The reaction Hf* + NMe3(g) → Hf(NMe3)* at a top Hf atom (originally bonded to 4 O and 3 Cl) on chlorinated monoclinic HfO₂(-111) surface at a Cl coverage of 9.2 nm⁻² (surface unit cell of 1.31 nm²) was studied in rev-vdW-DF2//r2SCAN+rVV10 (remark: not checked against measurements; includes the strain of a crowded layer; may include a rearrangement of the surface), where its reaction energy of the ligand's uptake equals -1.64 eV.

Within r2SCAN-D4//ωB97X-D3(BJ), the reactant adduct in the vapor-phase ligand-exchange step SiHCl₃ + Al(C₂H₅)₃ → SiHCl₂CH₂CH₃ + Al(C₂H₅)₂Cl (multiplicity = 1) (remark: not checked against measurements) is found to have an enthalpy at 298 K relative to the separated reactants of -20.7 kJ/mol.

Within PBEsol, a coherent, periodic multilayer of rock-salt-type MgO and BeO with layers parallel to (111) (4 and 2 cation planes in turn, stress-free, space group Cm, pseudocubic axes a ≤ b ≤ c) (remark: not checked against measurements; the rock-salt cell is partly reconstructed; functionals give different space groups) is found to have a mean polar displacement of Mg along a of 0.038 Å, a mean polar displacement of Mg along b of 0.129 Å, a mean polar displacement of Mg along c of 0.003 Å and an ionic polarization from formal charges of 43.5 μC/cm².

A Zr atom (bonded to 4 Cl, and to 2 O of the surface) of intact adsorbed ZrCl4 on clean amorphous InGaZnO₄ surface (adsorbed at a surface density of 0.86 × 10¹⁴ per cm²) was studied in HSE06 ΔSCF on r2SCAN+rVV10 geometries (remark: its lab check passed, but had no case like this; one small patch, and a learned potential made the glass; its calibration, in a metal, may not carry over; less sure for a transition metal in a compound), where its core-level Zr 3d5/2 binding energy (from the vacuum level of the adsorbate-free surface, calibrated to one measured line) equals 188.45 eV.